r²SCAN predicts that As-site S (S_As) in tetragonal As2La2O2PdZn (space group P-4m2, #115) (1/8 substitution) has a near-Fermi-level density of states (DOS, window half-width ≈ 0.4 eV) of 0.293 states/eV per atom.
AM05 predicts that a neutral Se vacancy in CsRbTeSe (space group P3m1) (36-atom cell, from the pure elements) (remark: doubtful: it includes the strain energy of another functional's geometry) has a formation energy of 0.70 eV.
HSEsol predicts that the (100) surface of Li5CuO4 (space group C2/m) (4.5 Å film) has an electron affinity of 3.95 eV.
PBEsol gives Ta-site vanadium in hexagonal tantalum niobium aluminum boride TaNb2AlB8 (space group P6/mmm, #191) (1/4 substitution) a near-Fermi-level density of states (DOS, window half-width ≈ 0.4 eV) of 0.264 states/eV per atom.
r²SCANh gives Ti-site Al (Al_Ti) in tetragonal silver copper titanium sulfide Ag2Cu2TiS4 (space group I-42m, #121) (1/4 substitution) a calculated maximum gap around the Fermi energy of 2.048 eV, a calculated occupied-unoccupied gap of 0.000 eV and a largest on-site spin moment of 0.102 μ_B.
r²SCAN gives Mn-site Zr (Zr_Mn) in tetragonal manganese gallium germanide MnGaGe (space group P4/nmm, #129) (doped with 25% zirconium) a near-Fermi-level density of states (DOS, window half-width ≈ 0.4 eV) of 0.440 states/eV per atom, a spin polarisation near the Fermi level of -16.20 %, a net magnetic moment of the simulation cell (spin only) of 10.01 μ_B and a largest on-site spin moment of 3.699 μ_B.
r²SCAN gives the neutral Mg self-interstitial (Mg_i) in tetragonal intermetallic MgY5Sc4 (space group P4/mmm, #123) (40-atom simulation cell) a near-Fermi-level density of states (DOS, window half-width ≈ 0.4 eV) of 1.327 states/eV per atom.
PBEsol predicts that the (100) surface of monoclinic intermetallic Co8Pt3 (space group C2/m, #12) (thickness t = 11.7 Å) has a near-Fermi-level density of states (DOS, window half-width ≈ 0.2 eV) of 1.190 states/eV per atom, a spin polarisation near the Fermi level of -68.26 % and a largest on-site spin moment of 2.030 μ_B.
r²SCAN gives a neutral Ga antisite on the In site (Ga_In) (5-fold site) in tetragonal ordered CaZn2In1.5Ga0.5 (space group P-4m2, #115) (30-atom simulation cell) an average outward displacement of the defect's nearest neighbors of -0.167 Å and a largest host-atom relaxation distance of 0.189 Å.
PET-OMAD-S (machine-learned potential) predicts that the (001) surface of SrMg2Ag (space group Cmcm) (16.9 Å film) has a surface energy per unit area of 0.73 J/m2.
MACE-MPA-0 (machine-learned potential) predicts that Ba-site K (K_Ba) in monoclinic barium lanthanum fluoride BaLaF5 (space group C2/c, #15) (1/6 substitution) has a substitutional energy of 3.85 eV.
PBEsol predicts that the (101) surface of tetragonal intermetallic Ca9In4 (space group I4/m, #87) (thickness t = 9.8 Å) has a work function φ of 2.69 eV.
PBEsol predicts that La6RhCo (space group R-3) has a formation enthalpy of -0.17 eV atom⁻¹.
r²SCAN gives a neutral missing Zn atom (V_Zn) (site 1 of 4) in monoclinic intermetallic YPd4Zn8 (space group C2/m, #12) (26-atom simulation cell) a near-Fermi-level density of states (DOS, window half-width ≈ 0.4 eV) of 0.413 states/eV per atom.
PBEsol predicts that Cs6AgAuO2 (space group P-6m2) has a one-third of the trace of the high-frequency dielectric tensor of 5.189 and a n_avg (long-wavelength limit, mean over directions) of 2.278.
PBEsol gives the (110) surface of Sr2Ca (space group I4/mmm) (8.7 Å film) a calculated energy gap of 0.00 eV.
PBEsol predicts that hexagonal scandium tin silicide Sc3Sn2Si3 (space group P-62m, #189) (remark: doubtful: the cell and its end members may not have kept one structure) has a mixing energy relative to Sc3Si5 and Sc3Sn5 in the P-62m structure of 106.0 meV/atom.
BEEF-vdW predicts that tetragonal intermetallic MgIn8 (space group I4/mmm, #139) has a formation enthalpy of 0.00 eV atom⁻¹.
PBEsol predicts that the (001) surface of tetragonal hafnium nickel phosphide HfNi4P2 (space group P42/mnm, #136) (thickness t = 7.1 Å) has a surface energy per unit area of 2.26 J/m2.
PBEsol predicts that the (100) surface of Pt2NiCu3 (space group C2/m) (7.8 Å film) has a near-Fermi-level density of states (DOS, window half-width ≈ 0.2 eV) of 0.837 states/eV per atom.
PBEsol+D3 predicts that a neutral Al vacancy (next to 4 P) in Ga2Al2P3As (space group P3m1) (32-atom cell) (remark: doubtful) has a net magnetic moment of the simulation cell (spin only) of 1.096 μ_B.
LDA gives the (11-20) surface of rhombohedral SeSiY2 (space group R-3m, #166) (thickness t = 10.1 Å) (remark: doubtful: it includes the strain energy of another functional's geometry) a surface energy per unit area of 1.52 J/m2.
WC predicts that Hf substituting for Ti in TiRhAs (space group Pnma) (1 in 8) (remark: doubtful: the average over energy may be far from the value at the Fermi level itself, and can even change the other way) has a near-Fermi-level density of states (DOS, window half-width ≈ 0.4 eV) of 0.459 states/eV per atom.
r²SCAN gives the (11-20) surface of trigonal intermetallic Fe2Co2PtNi (space group P-3m1, #164) (thickness t = 8.1 Å) a near-Fermi-level density of states (DOS, window half-width ≈ 0.2 eV) of 0.557 states/eV per atom, a spin polarisation near the Fermi level of -55.78 % and a largest on-site spin moment of 3.243 μ_B.
r²SCAN+SOC predicts that a neutral Pt vacancy in Rh2PtIn (space group P4/mmm) (32-atom cell) has a near-Fermi-level density of states (DOS, window half-width ≈ 0.4 eV) of 0.872 states/eV per atom.
PBEsol predicts that triclinic intermetallic NbCrPt14 (space group P-1, #2) has a mass per unit volume of 19.96 g/cm³, a ⟨dNN⟩ of 2.717 Å, a unit-cell edge length a of 4.799 Å, a b of 7.295 Å, a c of 7.333 Å and an avg. distance from Nb to its 12 NNs of 2.753 Å.
HSE12 gives Ti-site Pt (Pt_Ti) in B11 AuTi (1/16 substitution) a near-Fermi-level density of states (DOS, window half-width ≈ 0.4 eV) of 0.365 states/eV per atom.
AM05 predicts that rhombohedral gold chromium telluride AuCrTe2 (space group R-3m, #166) has a near-Fermi-level density of states (DOS, window half-width ≈ 0.2 eV) of 0.168 states/eV per atom, an avg. Fermi velocity vF of 3.397 10⁵ m/s, a spin polarisation near the Fermi level of 78.11 % and a largest on-site spin moment of 3.088 μ_B.
PBEsol predicts that Mo substituting for Cr in CrRh2Sb (space group I4/mmm) (1 in 8) has a near-Fermi-level density of states (DOS, window half-width ≈ 0.4 eV) of 0.676 states/eV per atom, a spin polarisation near the Fermi level of 7.95 %, a net magnetic moment of the simulation cell (spin only) of 1.14 μ_B and a largest on-site spin moment of 3.015 μ_B.
DD-RSH-CAM gives trigonal hafnium titanium platinum sulfide HfTiPtS6 (space group P3m1, #156) a calculated maximum gap around the Fermi energy of 1.124 eV and a calculated occupied-unoccupied gap of 1.124 eV.
r²SCAN+rVV10 predicts that In-site Pb (Pb_In) in monoclinic Ba2In2O5 (barium indium oxide) (space group C2/c, #15) (1/8 substitution) has a substitutional energy of 1.97 eV.
MACE-MPA-0 (machine-learned potential) predicts that orthorhombic molybdenum tungsten nickel phosphide Mo2WNi3P3 (space group Amm2, #38) has a transverse acoustic velocity vT in polycrystalline form of 3.214 km s⁻¹ and a Debye temperature from elastic wave velocities of 468.9 K.